surface reaction HCOOH* → HCOO* + H* on the (211) face of iridium at an initial methylcyclopentadienyl (MeCp) coverage of 1.6 nm⁻², periodic surface cell of 1.82 square nanometres by r²SCAN+rVV10//rev-vdW-DF2 (remark: the same calculation in rev-vdW-DF2 missed its lab check on clean surfaces' barriers) → activation barrier from the adsorbed reactant 0.19 eV, reverse activation barrier from the separately adsorbed products 1.58 eV
surface reaction CCC(ads) → C2(ads) + C(ads) on oxygen-covered Ru(10-15) (14.8 O atoms/nm²), periodic surface cell of 1.35 square nanometres by optB88-vdW//rev-vdW-DF2 (remark: the same calculation in rev-vdW-DF2 missed its lab check on clean surfaces' barriers; the surface itself rearranges; the layer rearranges into a higher form than its reference, and a lower one may exist; the search may have missed a lower arrangement of the layer; only an estimate, as no saddle converged) → activation barrier from the adsorbed reactant 0.70 eV, reverse activation barrier from the separately adsorbed products 1.03 eV, energy of the transition state less that on the clean surface, both relative to the gas 2.91 eV